Simulation summary

a single Pd adatom at a close-packed step of Cu(100); transition-state theory on RPBE with r2SCAN+rVV10's prefactor (remark: the same calculation in r2SCAN+rVV10 missed its lab check on barriers; the prefactor is assumed, and may be tenfold off); per-path rate constant for interlayer exchange down the step at 25 °C: 150 s⁻¹; per-path rate constant for interlayer exchange down the step at 100 °C: 18000 s⁻¹; per-path rate constant for interlayer exchange down the step at 250 °C: 4e+06 s⁻¹; per-path rate constant for interlayer exchange down the step at 400 °C: 8.2e+07 s⁻¹
single Co adatom at a close-packed step on vicinal Au(100); transition-state theory on PBEsol with r2SCAN+rVV10's prefactor (remark: the same calculation in r2SCAN+rVV10 missed its lab check on barriers; the prefactor is assumed, and may be tenfold off); per-path rate constant for interlayer exchange down the step at 25 °C: 9.7e+06 s⁻¹; per-path rate constant for interlayer exchange down the step at 100 °C: 1.3e+08 s⁻¹; per-path rate constant for interlayer exchange down the step at 250 °C: 2.7e+09 s⁻¹; per-path rate constant for interlayer exchange down the step at 400 °C: 1.4e+10 s⁻¹
single Ta atom adsorbed at the B step edge (triangular microfacet) of Ru(0001); transition-state theory on PBEsol (remark: the same calculation in r2SCAN+rVV10 missed its lab check on barriers; the prefactor is assumed, and may be tenfold off); per-path rate constant for interlayer exchange down the step at 25 °C: 470 s⁻¹; per-path rate constant for interlayer exchange down the step at 100 °C: 41000 s⁻¹; per-path rate constant for interlayer exchange down the step at 250 °C: 6.7e+06 s⁻¹; per-path rate constant for interlayer exchange down the step at 400 °C: 1.1e+08 s⁻¹
single Mn atom adsorbed at the B step edge (triangular microfacet) of Ir(111); transition-state theory on PBEsol with r2SCAN+rVV10's prefactor (remark: the same calculation in r2SCAN+rVV10 missed its lab check on barriers; the prefactor is assumed, and may be tenfold off); per-path rate constant for interlayer exchange down the step at 25 °C: 0.0010 s⁻¹; per-path rate constant for interlayer exchange down the step at 100 °C: 1.3 s⁻¹; per-path rate constant for interlayer exchange down the step at 250 °C: 4200 s⁻¹; per-path rate constant for interlayer exchange down the step at 400 °C: 370000 s⁻¹
single Ni atom adsorbed at the B step edge (triangular microfacet) of Rh(111); transition-state theory on PBEsol (remark: the same calculation in r2SCAN+rVV10 missed its lab check on barriers; the prefactor is assumed, and may be tenfold off); per-path rate constant for interlayer exchange down the step at 25 °C: 6400 s⁻¹; per-path rate constant for interlayer exchange down the step at 100 °C: 340000 s⁻¹; per-path rate constant for interlayer exchange down the step at 250 °C: 3.2e+07 s⁻¹; per-path rate constant for interlayer exchange down the step at 400 °C: 3.9e+08 s⁻¹
lone aluminum adatom at an A step on Al(111) whose edge has magnesium in every second site; transition-state theory on PBEsol with r2SCAN+rVV10's prefactor (remark: the same calculation in r2SCAN+rVV10 missed its lab check on barriers; the adatom is metastable, as it's lower once it enters or rearranges the surface; the added element's arrangement is assumed; the prefactor is assumed, and may be tenfold off; only a scale, as the barrier is under 3 kT); per-path rate constant for interlayer exchange down the step at 100 °C: 2.5e+11 s⁻¹; per-path rate constant for interlayer exchange down the step at 250 °C: 5.4e+11 s⁻¹; per-path rate constant for interlayer exchange down the step at 400 °C: 8.3e+11 s⁻¹
single Cr adatom at a close-packed step on vicinal Ag(100); transition-state theory on r2SCAN+rVV10 (remark: this method missed its lab check on barriers; the prefactor is assumed, and may be tenfold off); per-path rate constant for interlayer exchange down the step at 25 °C: 100000 s⁻¹; per-path rate constant for interlayer exchange down the step at 100 °C: 3.4e+06 s⁻¹; per-path rate constant for interlayer exchange down the step at 250 °C: 1.8e+08 s⁻¹; per-path rate constant for interlayer exchange down the step at 400 °C: 1.6e+09 s⁻¹